First-principles data

When the point defect F_{O} in Nb6 O1 (C2/m) (1/4 substitution) is calculated with r2SCAN meta-GGA, the density of states N(E) averaged over approximately E_F ± 0.4 eV is 0.667 states/eV per atom.

When a (110) surface slab of Au1 Cu1 In1 Y1 (thickness ≈ 10 Å, Cd substituted for the outermost Au) is calculated with DFT (PBEsol), the mean nearest-neighbour (NN) spacing is 2.854 Å, the thickness t measured between outermost atomic centres is 8.494 Å and the separation between a replacement atom and the closest atom in the rest of the thin film is 2.902 Å.